Calculated properties

rVV10 run on C6H18Br2N2Pd [C2/m] finished: calculated smallest direct gap = 1.729 eV